formula; symmetry; system; theory; remark; result
(100)-oriented Al₅BaZn₂ surface; Immm; 10.6 Å thick layer; GAM; -; calculated bandgap energy 0.00 eV
As₂AuCs₃K₂; -; (112̄0)-cut slab, around 9 Å in thickness, indices relative to the ordered structure's axes, outermost Au exchanged for Ag; r2SCAN; -; ionization potential 2.38 eV
Sr2Au2Bi; Cmmm; (110) surface, 13.5 Å film; PBEsol; -; DOS near EF (about ±0.2 eV) 0.318 states/eV per atom
Ca₂Ir₄NiP₃; P4̄m2; neutral Ca vacancy, 30-atom supercell, referenced to the pure elements; HSE06; doubtful: it includes the strain energy of another functional's geometry; ΔEf 3.66 eV
GeLa₂S₅; Pbam; -; SevenNet-l3i5 (machine-learned potential); -; wavenumber of the lowest-lying optical phonon at the Brillouin zone centre (negative if imaginary) -34.11 1/cm
α-strontium metasilicate; C2/c; Nb-on-Si substitution (site 2 of 2), site fraction 1/6; r2SCAN; doubtful: two programs disagree under PBEsol; largest local magnetic moment (spin contribution) 0.435 μ_B
(110)-oriented AgCaLaMg surface; P4mm; 5.3 Å thick layer; HSE06; -; calculated bandgap energy 0.00 eV
WMo2Ru3; P-6m2; (11-20) surface, 8.2 Å film; PBEsol; -; E_vac − EF 4.27 eV
Hf₆NZr₂; Fm3̄m; Pb-on-Hf substitution, site fraction 1/24; PBEsol; -; DOS near EF (about ±0.4 eV) 1.039 states/eV per atom
(101̄0)-oriented AlAs₆In₅ surface; P31m; 19.1 Å thick layer; N12-SX; -; calculated bandgap energy 1.33 eV
AsHf₄PSb₂; -; (112̄0)-cut slab, ca. 8 Å thick, outermost phosphorus exchanged for boron; r2SCAN; -; E_vac − EF 4.15 eV
AuNiTaTi; P4mm; Co-on-Ni substitution, site fraction 1/8; HSE06; -; DOS near EF (about ±0.4 eV) 0.383 states/eV per atom
potassium iododichloride (KICl₂); P6₃/mmc; (112̄0)-oriented surface, 5.0 Å thick layer; HSE06; -; electron affinity 3.34 eV
Ca4Rh2Zn3; C2/m; -; SG4; -; DOS near EF (about ±0.2 eV) 0.528 states/eV per atom
Cu3Sn; I4/mmm; neutral Sn vacancy, 32-atom cell, Sn-rich; r2SCAN+D3(BJ)-ATM; doubtful; ΔEf 1.05 eV
Ba2Se3; P-1; (010) surface, 19.6 Å film; HISS; -; ionization potential 4.10 eV